Calculated properties

GaAl2PAs2 (space group Cm), Se substituting for P, 1 in 6
functional: r2SCAN meta-GGA
remark: doubtful
substitutional energy: 0.8 eV

HfNbC2 (space group P3m1), Si substituting for C, 1 in 18
functional: r2SCAN meta-GGA
substitutional energy: 1.9 eV

tetragonal Al2CdTe4 (space group I41/amd), gallium atom occupying a cadmium lattice site (Ga(Cd)), on 1 of 4 sublattice sites
functional: DFT-LDA
remark: doubtful: it includes the strain energy of another functional's geometry
substitutional energy: 0.4 eV

tetragonal WSi2 (space group I4/mmm), vanadium atom occupying a tungsten lattice site, biaxial ε∥ = +2% on (001), doping level 1/9
functional: PET-MAD-S 1.6 (machine-learned potential)
substitutional energy: -0.3 eV

rhombohedral ZnGeN2 (space group R3m), carbon atom occupying a nitrogen lattice site (C(N)) (next to 1 Ge and 3 Zn), at a (0001) biaxial strain of -0.8% (ordered structure's axes), site fraction 1/14
functional: SevenNet-l3i5 (machine-learned potential)
substitutional energy: 3.2 eV

rhombohedral GeSnSTe (space group R3m), nitrogen atom occupying a sulfur lattice site (N(S)), on 1 of 7 sublattice sites
functional: MACE-MPA-0 (machine-learned potential)
substitutional energy: 2.4 eV

tetragonal GeSiO4 (space group I-4), indium atom occupying a silicon lattice site (In(Si)), on 1 of 5 sublattice sites
functional: PET-OMat-S (machine-learned potential)
substitutional energy: 6.4 eV

rhombohedral TiHf3C4 (space group R-3m), nitrogen atom occupying a carbon lattice site (N(C)) (next to 3 Hf and 3 Ti), on 1 of 16 sublattice sites
functional: DFT (PBE)
substitutional energy: -2.0 eV

rocksalt ZrN (space group Fm-3m), oxygen atom occupying a nitrogen lattice site (O(N)), on 1 of 16 sublattice sites
functional: DFT-LDA
remark: doubtful: it includes the strain energy of another functional's geometry
substitutional energy: -1.3 eV

famatinite Cu3SbS4, tungsten atom occupying an antimony lattice site (W(Sb)), on 1 of 4 sublattice sites
functional: DFT (PBEsol)
substitutional energy: -0.5 eV

trigonal MoWSSe3 (space group P3m1), gallium atom occupying a tungsten lattice site (Ga(W)) (next to 3 S and 3 Se), on 1 of 6 sublattice sites
functional: PET-OMat-S+D3(BJ) (machine-learned potential)
substitutional energy: 3.4 eV

hexagonal MoTiTe4 (space group P-6m2), antimony atom occupying a tellurium lattice site (Sb(Te)) (next to 3 Mo), on 1 of 16 sublattice sites
functional: DFT-LDA
remark: doubtful: it includes the strain energy of another functional's geometry
substitutional energy: 1.0 eV

tetragonal Bi2O2S (space group I4/mmm), nitrogen atom occupying an oxygen lattice site (N(O)), on 1 of 10 sublattice sites
functional: DFT (PBEsol)
remark: doubtful
substitutional energy: 4.1 eV

monoclinic Sn2TiSSe5 (space group Cm), bismuth atom occupying a tin lattice site (Bi(Sn)) (next to 1 S and 5 Se), on 1 of 6 sublattice sites
functional: rev-vdW-DF2
substitutional energy: 0.3 eV

trigonal CdMgSSe (space group P3m1), antimony atom occupying a magnesium lattice site (Sb(Mg)), on 1 of 9 sublattice sites
functional: PBEsol+D3(BJ)
remark: doubtful: it includes the strain energy of another functional's geometry
substitutional energy: 4.2 eV

HfTa4C5 (space group R-3m), Nb substituting for Hf, 1 in 4
functional: r²SCAN+D3(BJ)
remark: doubtful: it includes the strain energy of another functional's geometry
substitutional energy: 1.1 eV